| Crystal | Space group | Method | Result |
|---|---|---|---|
| MgRu2Si2 | P4/mbm, tetragonal | r2SCAN | colour CIELAB (L*) 75; colour CIELAB (a*) -2; colour CIELAB (b*) 2; colour CIELAB (C*) 3 |
| HfTiMoO6 | P42nm | r2SCAN+U | sizes of spin moments (with spin-orbit coupling, Mo) 1.12 μB |
| BaLaCuRuO6 | P1, triclinic | r2SCAN | mean electron effective mass 1.90 electron masses |
| Rh8Ir2Pt | C2/m, monoclinic | r2SCAN | absorption of a small sphere in water (400 to 700 nm) 6.4 μm²/μm³; absorption of a small sphere in water (700 to 1350 nm) 1.5 μm²/μm³ |